HSE06 predicts that a substitutional Se impurity at the O site (SeO) in zincite (zinc oxide) (charge +1, spin 1/2, about C1 symmetry, nucleus: Zn with 3 O at 1.93 to 1.95 Å and 1 Se at 2.39 Å, 2.39 Å from the atom with the most spin) (remark: the isotropic part lacks core polarization) has a zinc-67 hyperfine interaction along the principal axis of weakest coupling of -9.81 MHz, a ⁶⁷Zn principal hyperfine coupling constant (intermediate in magnitude) of -16.4 MHz and a ⁶⁷Zn principal hyperfine coupling constant (largest in magnitude) of -19.4 MHz. HSE06 gives Zn on the In site (ZnIn) in IGZO (space group P2/m) (Ga and Zn ordered in rows, charge +1, spin 1, on the In site with 6 O at a mean 2.19 Å, about Cs symmetry, nucleus: Zn with 4 O at 1.95 to 2.06 Å, 2.06 Å from the atom with the most spin, mean of 2 alike) (remark: the isotropic part lacks core polarization) a zinc-67 hyperfine interaction along the principal axis of weakest coupling of -12.8 MHz, a ⁶⁷Zn principal hyperfine coupling constant (intermediate in magnitude) of -20.0 MHz and a ⁶⁷Zn principal hyperfine coupling constant (largest in magnitude) of -21.4 MHz.